Compound  Space group  System  Functional  Valence band maximum below the vacuum level [eV]
orthorhombic BaBiO2Cl  Cmcm, #63  (100)-oriented surface, 8.7 Å film  r2SCAN+D3(BJ)  4.82
theta-aluminum oxide  -  (100)-oriented surface, 22.9 Å film  PBE+D3  6.76
rhombohedral ordered Mg0.5Cd0.5S  R-3m, #166  (11-20)-oriented surface, 11.4 Å film  PBE  5.19
hexagonal indium nitride  -  (10-10)-oriented surface, 9.2 Å film  PBEsol  5.19